Computed values

We ran HSE06 on an aluminum-vacancy complex (V(Si)–Al(Si)) in diamond cubic silicon (charge -2, spin 1/2, about C2h symmetry, nucleus: Si with 4 Si at 2.35 to 2.36 Å, 3.98 Å from the atom with the most spin, mean of 4 alike) and found that its Voronoi spin population of the atom is 0.016 electrons, its spin-up minus spin-down s occupation in the atom's PAW sphere is 0.001 electrons and its integrated p spin density inside the atomic PAW sphere is 0.007 electrons.